Simulation summary

reaction Ru(hfac)2(CO)2* → Ru(CF3C(O)CC(CF3)O)(hfac)(CO)2* + H* on Ru(0001) precovered with 5.0 H per nm², 1.59 nm² cell, hfac: hexafluoroacetylacetonate; RPBE//rev-vdW-DF2 (remark: the search may have missed a lower arrangement of the layer); transition-state energy relative to that on the clean surface, both referenced to the gas phase: 0.20 eV
MoO2Br2* → MoO2Br* + Br* on Mo(321) precovered with 12.6 NH/nm², 1.11 nm² surface supercell; RPBE//rev-vdW-DF2 (remark: the clean surface's value is doubtful); transition-state energy relative to that on the clean surface, both referenced to the gas phase: 2.34 eV
the reaction NH3* → NH2* + H* on Ir(211) precovered with 1.6 hfac per nm², 1.82 nm² cell, hfac: hexafluoroacetylacetonate; RPBE//rev-vdW-DF2 (remark: the clean surface's cell may differ in width); transition-state energy relative to that on the clean surface, both referenced to the gas phase: -0.09 eV